When Be on In's site in bixbyite In2O3 [Ia-3] (charge -1, on the In site with 6 O at 2.13 to 2.23 Å, atom: In with 6 O at 2.09 to 2.23 Å, 4.1 Å from the defect) is calculated with DFT-r2SCAN, the QTAIM atomic charge of In in the ground state is 1.94 e and the In Bader charge variation ΔQ with respect to the perfect lattice is 0.00 e.

When In on free-standing 1L h-BN with a V_B under +2% biaxial strain (tensile) (where it lands) is calculated with r2SCAN+rVV10, the net atomic charge of In from Bader analysis is 1.58 e, the local magnetic moment on the In atom from Hirshfeld partitioning is 0.00 μB, the net spin moment is 0 μB and the shortest In-N distance is 1.97 Å.

We ran r2SCAN on r2SCAN+rVV10 geometries on a surface In atom (bonded to 3 P, and to S of the adsorbate; 0.4 Å below the adsorbate-free surface's top heavy atom) beside intact adsorbed EtSH on clean InP(110) surface (coverage 0.68 per nm²) and found that its atoms-in-molecules (AIM) charge on In in the ground state is 0.92 e and its In Bader charge (core-hole state, incl. hole charge) is 1.06 e.

We ran r2SCAN on r2SCAN+rVV10 geometries on a surface In atom (bonded to 4 O, and to 2 F of the adsorbate; 1.2 Å below the adsorbate-free surface's top heavy atom) beside reacted ClF3 (split into ClF2O (with O from the slab, on In) and F (on In)) on amorphous InGaZnO4 surface with OH at an areal density of 6.9 nm⁻² (coverage 0.86 per nm²) (remark: one small patch, and a learned potential made the glass; the surface is metastable, as it has a lower form; other products may be lower) and found that its atoms-in-molecules (AIM) charge on In in the ground state is 2.02 e and its In Bader charge (core-hole state, incl. hole charge) is 2.49 e.

We ran DFT-r2SCAN on Cu on Ga's site in CuAu-I ordered InGaAs2 [P-4m2] (In and Ga in alternate (001) planes (the real alloy is mostly random), charge -2, atom: In with 4 As at 2.59 to 2.65 Å, 4.1 Å from the defect) and found that its QTAIM atomic charge of In in the ground state is 0.69 e and its In Bader charge variation ΔQ with respect to the perfect lattice is -0.02 e.

When one In atom on a free-standing octahedral (1T) TiS2 monolayer missing one S atom from the upper face and a nearest S atom from the lower face (where it lands) is calculated with r2SCAN+rVV10, the net atomic charge of In from Bader analysis is 0.71 e, the shortest In-S distance is 2.85 Å and the shortest In-Ti distance is 3.48 Å.

We ran DFT-r2SCAN on the In-Nb pair (InSn–NbSn) in rutile SnO2 [No. 136] (charge 0, atom: In with 6 O at 2.10 to 2.25 Å, part of the defect) and found that its QTAIM atomic charge of In in the ground state is 2.01 e.

When substitutional In on the Cd site at the (111) intrinsic stacking fault in cubic CdTe [No. 216] (charge +1) is calculated with DFT-r2SCAN, the Bader charge on In at the site closest to the fault plane is 0.87 e, the shortest interatomic distance from In at the site adjacent to the fault plane (closest site) is 2.829 Å, the net atomic charge of In from Bader analysis, far from the fault is 0.87 e and the shortest interatomic distance to In at a site far from the fault is 2.828 Å.

We ran r2SCAN on r2SCAN+rVV10 geometries on an In atom (bonded to 3 Ru of the surface) of reacted InCl3 (split into In (on Ru) and 3 × Cl (on Ru)) on (0001) face of ruthenium with 25% of its hcp hollows filled by oxygen in a 2×2 superstructure (coverage 0.99 per nm²) (remark: other products may be lower) and found that its atoms-in-molecules (AIM) charge on In in the ground state is 0.68 e, its In Bader charge (core-hole state, incl. hole charge) is 0.90 e and its ΔN_Bader of the adsorbate (core-hole state minus ground state, overestimates charge transfer) is 0.81.

We ran DFT-r2SCAN on an extra In atom in amorphous SiOCN with 11% H (charge +1, mean over cells) (remark: the glass is a bond-switching model) and found that its atoms-in-molecules charge of In at the migration TS is 0.79 e, its N↑ − N↓ at the saddle point of migration is 0 μB, its shortest interatomic distance to In at the migration transition state is 2.44 Å and its E_strain of the glass (transition state of migration) is 1.58 eV.

When an In atom (bonded to 3 Cl, and to O of the surface) of intact adsorbed InCl3 on amorphous SiO2 surface with OH at an areal density of 4.1 nm⁻² (coverage 0.69 per nm²) is calculated with r2SCAN on r2SCAN+rVV10 geometries (remark: one small patch, and a learned potential made the glass; the surface is metastable, as it has a lower form), the atoms-in-molecules (AIM) charge on In in the ground state is 1.69 e, the In Bader charge (core-hole state, incl. hole charge) is 2.08 e and the ΔN_Bader of the adsorbate (core-hole state minus ground state, overestimates charge transfer) is 0.11.

We ran r2SCAN on r2SCAN+rVV10 geometries on an In atom (in ClIn; bonded to Cl, and to 3 Cu of the surface) of reacted InCl3 (split into ClIn (on Cu) and 2 × Cl (on Cu)) on Cu(111) (clean surface) (coverage 1.14 per nm²) (remark: other products may be lower) and found that its atoms-in-molecules (AIM) charge on In in the ground state is 0.82 e, its In Bader charge (core-hole state, incl. hole charge) is 0.79 e and its ΔN_Bader of the adsorbate (core-hole state minus ground state, overestimates charge transfer) is 1.01.

We ran DFT-r2SCAN on a single In atom inserted into an amorphous SiN:H network with 20 at.% H (charge +1, mean over cells' lowest sites) (remark: the glass is a bond-switching model; the guest binds to a flaw of the glass in some cells) and found that its net atomic charge of In from Bader analysis is 0.77 e and its net spin moment is 0 μB.

When In on C's site at the coherent twin boundary on (111) in C [Fd-3m] (charge 0, with its carrier, as in a heavily doped crystal) is calculated with DFT-r2SCAN, the Bader charge on In at the site closest to the fault plane is 1.33 e, the shortest interatomic distance from In at the site adjacent to the fault plane (closest site) is 1.888 Å, the net atomic charge of In from Bader analysis, far from the fault is 1.34 e, the shortest interatomic distance to In at a site far from the fault is 1.887 Å and the V_rel (far from the fault) is 16.4 Å^3.

When the In-vacancy pair (InZn–VO) in wurtzite ZnO (charge +1, atom: In with 3 O at 2.13 to 2.15 Å, part of the defect) is calculated with DFT-r2SCAN (remark: the vacancy's electrons may be shared out unevenly), the QTAIM atomic charge of In in the ground state is 1.07 e.

When an In atom occupying an Ti site in amorphous TiN (mean over sites) is calculated with DFT-r2SCAN (remark: a learned potential made the glass), the net atomic charge of In from Bader analysis is 1.16 e, the Bader atomic volume of In is 15.2 Å^3, the μ(In) is 0.0 μB and the minimum interatomic distance to In is 2.15 Å.